DFT results

DFT (r2SCAN) run on HgMg2S3SnTe (space group Imm2, #44) finished: cell volume per atom = 23.6 Å^3/atom
DFT (r2SCAN) run on La2Y6AgAu3 (space group I4mm) finished: cell volume per atom = 27.5 Å^3/atom
DFT (r2SCAN) run on SrMn2C2 (space group I4/mmm) finished: cell volume per atom = 13.5 Å^3/atom
rVV10 run on Al2Mg2S2Se3 (space group P-3m1, #164) finished: cell volume per atom = 22.6 Å^3/atom
hybrid DFT (HSE06) run on AlCa2CuZn2 (space group Cmcm, #63) finished: cell volume per atom = 20.1 Å^3/atom
DFT (r2SCAN) run on FeRuSnZr (space group F-43m, #216) finished: cell volume per atom = 15.9 Å^3/atom
DFT (r2SCAN) run on InSe4Y5 (space group I4/m, #87) finished: cell volume per atom = 25.3 Å^3/atom
PET-OMAD-S+D3(BJ) (machine-learned potential) run on ordered Ir2Te1.25S1.75 (space group P1, #1) finished: cell volume per atom = 18.0 Å^3/atom
rev-vdW-DF2 run on Sn2GeBr6 (space group P-31m) finished: cell volume per atom = 32.6 Å^3/atom
hybrid DFT (HSE06) run on Nb2Ni3 (space group C2/m, #12) finished: cell volume per atom = 13.3 Å^3/atom
DFT (PBEsol) run on Ga2PtZr (space group Pnma, #62) finished: cell volume per atom = 16.4 Å^3/atom
DFT (r2SCAN) run on lithium niobate-type GeO3Zn finished: cell volume per atom = 9.5 Å^3/atom
DFT (PBEsol) run on In5Rh2 (space group C2/m, #12) finished: cell volume per atom = 19.9 Å^3/atom
DFT (r2SCAN) run on NaPrTiO4 (space group P4/nmm) finished: cell volume per atom = 12.9 Å^3/atom
DFT (r2SCAN) run on AuCuLa2 (space group Pmn21, #31) finished: cell volume per atom = 26.4 Å^3/atom
DFT (PBEsol) run on Ta2Rh2In (space group I4/mmm) finished: cell volume per atom = 16.6 Å^3/atom
PET-OMat-S (machine-learned potential) run on Ge3Se5Y8 (space group R-3m, #166) finished: cell volume per atom = 24.9 Å^3/atom
DFT (PBEsol) run on CoRh2Ru2 (space group Immm, #71) finished: cell volume per atom = 12.8 Å^3/atom
DFT (PBEsol) run on Cd2HgS3 (space group P3m1) finished: cell volume per atom = 25.0 Å^3/atom
r2SCAN+D3(BJ) run on I2NbSe2 (space group C2/m, #12) finished: cell volume per atom = 30.2 Å^3/atom
MACE-MPA-0 (machine-learned potential) run on Ga3Y4Zn (space group Imm2, #44) finished: cell volume per atom = 24.2 Å^3/atom
DFT (r2SCAN) run on TaNbMoMn (space group F-43m) finished: cell volume per atom = 15.5 Å^3/atom
MACE-MPA-0 (machine-learned potential) run on AgAuLaY3 (space group I4/mmm, #139) finished: cell volume per atom = 27.5 Å^3/atom
hybrid DFT (HSE06) run on Cu2O2SSeY2 (space group Imma, #74) finished: cell volume per atom = 15.9 Å^3/atom